Computed values

a regular C-C bond with added F near the interface of SiO2 on the polar faces of 4H-SiC (model 4), 1.1 Å into the 4H-SiC from interface 1, the Si face, (0001), of 4H-SiC against SiO2 by HSE06 (remark: one site in one model; the passivant doesn't stay bonded at the defect; the defect moves or rebonds away from this site; not checked against measurements) → binding energy (positive if bound) relative to interstitial F 7.2 Å into the 4H-SiC (Fermi level at the VBM of 4H-SiC) 3.20 eV